PET-OMat-S (machine-learned potential) predicts that SrLiBi (space group I41md) has an arithmetic mean of the Voigt and Reuss shear moduli of 15.83 GPa, a Young's modulus E in the Hill approximation of 39.89 GPa, a c11 of 57.41 GPa, a c12 of 12.01 GPa, a c13 of 12.66 GPa and a c33 of 59.61 GPa.
MACE-MPA-0+D3(BJ) (machine-learned potential) gives trigonal MgZn5Te6 (space group P3m1, No. 156) an arithmetic mean of the Voigt and Reuss shear moduli of 17.98 GPa, a Young's modulus E in the Hill approximation of 48.15 GPa, a c11 of 75.43 GPa, a c12 of 41.17 GPa, a c13 of 30.62 GPa and a c33 of 92.12 GPa.
MACE-MPA-0 (machine-learned potential) gives monoclinic Li2LaYSe4 (space group P2/m, No. 10) an arithmetic mean of the Voigt and Reuss shear moduli of 19.14 GPa, a Young's modulus E in the Hill approximation of 49.13 GPa, a Poisson's ratio (Voigt–Reuss–Hill average) of 0.283, a longitudinal wave velocity of the polycrystalline aggregate of 3.683 km/s, a polycrystalline shear wave velocity of 2.025 km/s and an elastic Debye temperature θD of 230.5 K.
rVV10 predicts that monoclinic ordered BiSbSe0.5S0.5Te2 (space group P2/m, No. 10) has an arithmetic mean of the Voigt and Reuss shear moduli of 19.65 GPa, a Young's modulus E in the Hill approximation of 49.54 GPa, a frequency of the highest optical mode at Γ in the computed cell of 167.8 1/cm, a ΔE_mix vs. P2/m BiSbSeTe2 and P2/m BiSbSTe2 of 3.804 meV atom⁻¹ and a Poisson's ratio (Voigt–Reuss–Hill average) of 0.260.
SevenNet-l3i5 (machine-learned potential) gives tetragonal Ni5ZnSe (space group P4/mmm, No. 123) an arithmetic mean of the Voigt and Reuss shear moduli of 38.23 GPa, a Young's modulus E in the Hill approximation of 105.4 GPa, a c11 of 181.0 GPa, a c12 of 132.0 GPa, a c13 of 128.1 GPa and a c33 of 163.1 GPa.
MACE-MPA-0+D3(BJ) (machine-learned potential) gives monoclinic AgHg2InSe3S (space group Cm, No. 8) an arithmetic mean of the Voigt and Reuss shear moduli of 9.64 GPa, a Young's modulus E in the Hill approximation of 26.58 GPa, a frequency of the highest optical mode at Γ in the computed cell of 277.8 1/cm, a ΔE_mix vs. I-42m AgHg2InS4 and I-42m AgHg2InSe4 of 1.746 meV atom⁻¹, a Poisson's ratio (Voigt–Reuss–Hill average) of 0.378 and a longitudinal wave velocity of the polycrystalline aggregate of 2.716 km/s.
PBEsol predicts that CaAl2S4 (space group Cccm) has an arithmetic mean of the Voigt and Reuss shear moduli of 26.40 GPa, a Young's modulus E in the Hill approximation of 66.11 GPa, a Poisson's ratio (Voigt–Reuss–Hill average) of 0.252, a longitudinal wave velocity of the polycrystalline aggregate of 5.659 km/s and a polycrystalline shear wave velocity of 3.257 km/s.
rVV10 gives trigonal CaTc2O8 (space group P-3m1, No. 164) an arithmetic mean of the Voigt and Reuss shear moduli of 15.11 GPa, a Young's modulus E in the Hill approximation of 37.53 GPa, a c11 of 76.76 GPa, a c12 of 25.07 GPa and a c13 of 15.77 GPa.